DFT results

## Mn substituting for Ni at the coincidence interface of Si-terminated NiSi2(111) with O-terminated α-quartz SiO2(0001), Γ = 1/0.88 atoms/nm², 7:4 interface supercell, twisted by 19.1°, SiO$_2$ lattice strained 2.4% and 2.4%
PBEsol results
remark: not checked against measurements; an idealized interface, with no sites tried inside the SiO2; the partner has distorted
solute binding energy at the most stable site relative to a substitutional site in bulk NiSi$_2$, negative if bound: 0.43 eV

## B substituting for Si at the metastable form of the coincidence interface of Si-terminated NiSi2(111) with N-terminated TiN(111), one solute atom per 0.88 nm², matched at 7:12 surface cells, rotated by 10.9°, TiN strained by -2.8% and -2.8%
RPBE results
remark: not checked against measurements; an idealized interface, with no sites tried inside the TiN; the clean interface may be only metastable; the solute relaxes over 1 Å off that site
solute binding energy at the most stable site relative to a substitutional site in bulk NiSi$_2$, negative if bound: -1.34 eV